Computed values

crystal  space group  theory  result
ZrCu₃Zn  P2₁/m  r²SCAN  colour CIELAB (L*) 80; colour CIELAB (a*) 0.00; colour CIELAB (b*) 8; colour CIELAB (C*) 8
Rb2TiOs3O12  C2  r²SCAN  net spin moment (with spin-orbit coupling) 1.00 μB per formula unit
Ti₂Ni₂Ga  P4/mbm  r²SCAN  mean Bader charge (Ti) 1.39 e; mean Bader charge (Ni) -1.19 e; mean Bader charge (Ga) -0.41 e
CaCu3Al2  Cmmm  r²SCAN  quadrupole coupling size (Al) 4.20 MHz; highest NQR line (Al) 1.19 MHz
CaLaCuAg  F4̄3m  r²SCAN  states at the Fermi level per eV per atom of its element (Ca 3d) 0.47; states at the Fermi level per eV per atom of its element (La 5d) 1.25; states at the Fermi level per eV per atom of its element (La 4f) 0.15; states at the Fermi level per eV per atom of its element (Cu 3d) 0.086; states at the Fermi level per eV per atom of its element (Ag 4d) 0.050
V₃Cr₂Pd  P4/mmm  r²SCAN  permittivity at 633 nm (ε1) 6.3; permittivity at 633 nm (ε2) 25
TaFeRuGa  F4̄3m  r²SCAN  energy above hull 66 meV/atom; cohesive energy 5.80 eV/atom; density 12.38 g/cm³; formation energy with spin-orbit coupling -0.368 eV/atom
Bi₃InO₇  C222₁  HSE06  theoretical least direct gap 0.51 eV; theoretical band gap with spin-orbit coupling 0.39 eV; theoretical least direct gap with spin-orbit coupling 0.50 eV
CoRhSb6  C2/m  r²SCAN  nearest neighbours (Co–Sb) 2.53 Å; nearest neighbours (Rh–Sb) 2.60 Å
Ti₂Co₂IrPtZn₂  P4̄m2  r²SCAN  largest spin moment within a sphere 1.43 μB
Cs2MnCl5  I4mm  HSE06  theoretical least direct gap 2.30 eV
Cs₃Sr₂PbBr₉  P3̄m1  r²SCAN + SOC  valence spin splitting 0.00 meV; valence spin splitting coefficient α 0.00 eV Å; conduction spin splitting 0.00 meV; conduction spin splitting coefficient α 0.00 eV Å
YFe₂CP  Cmcm  r²SCAN  log moment slope with log volume 1.67; hydrostatic bulk modulus 135 GPa
Sc6Mg5Ga  Cmmm  r²SCAN  shear modulus 32.0 GPa; Young's modulus 80.6 GPa; Poisson ratio 0.26; density 2.86 g/cm³; hydrostatic bulk modulus 55.9 GPa; universal anisotropy index 4.5
Li₃Ni₂Fe₂O₈  P1̄  r²SCAN+U  electron effective mass 0.78 m_e
RbNaZn₃O₄  Cm  r²SCAN  energy above hull 8 meV/atom; cohesive energy 3.53 eV/atom; density 4.97 g/cm³